Simulation summary

According to DFT-r2SCAN, Zr$_{2}$O (space group P312) has a r2SCAN electron-phonon resistivity at 300 K in the lowest-resistivity direction, including any SOC correction of 54.13 μΩ-cm.
According to DFT-r2SCAN, ScZrN$_{2}$ (space group R$\bar{3}$m) (spin-orbit: if heavy) has a r2SCAN electron-phonon resistivity at 300 K in the lowest-resistivity direction, including any SOC correction of 13.16 μΩ-cm, a maximum-to-minimum directional resistivity ratio from r2SCAN with any spin-orbit coupling correction of 1.07, a phonon contribution to the resistivity at 77 K from Ziman's formula with the r2SCAN functional and any spin-orbit coupling (SOC) correction of 0.74 μΩ-cm, a phonon-limited (1/ρ)(dρ/dT) at T = 300 K of 0.475 % per K, a r2SCAN Drude scattering time τ of electrons at 300 K, including any SOC correction of 8.5 fs and a Drude plasma energy at the r2SCAN level, with any correction for the spin-orbit interaction of 6.55 eV.